As3Se4 (C2/m, no. 12)
functional: Meep, on r2SCAN+rVV10
wire-grid extinction ratio at 193 nm: 5.4 dB
wire-grid transmittance at 193 nm: 19 %

Lu6O12Tc (R-3, no. 148), temperature: 300
functional: r²SCAN
share of the heat-carrying phonons' scattering that is by four-phonon collisions at 300 K by the Boltzmann equation in r2SCAN: 22.1 %
free path beyond which half of the heat is carried at 300 K by the Boltzmann equation in r2SCAN: 18.2 nm